Compound & System & Method & Remark & Bader charge on the attacked Ge atom [e] & q$_{Bader}$(leaving S) [e] & Atoms-in-molecules (AIM) net charge of the molecule's fluorine [e] & q$_{Bader}$(transferred H) [e] \\
\hline
amorphous GeS2 & reaction Ge-S + HF → Ge-F + H-S of one molecule with one Ge-S bond, at one 2.26 Å bond picked as typical, with the attacked Ge bonded to 4 S, and the leaving S to 2 Ge at an angle of 82° to the bond, at the transition state & r2SCAN+rVV10 & a learned potential made the glass & 1.51 & -0.56 & -0.75 & 0.37 \\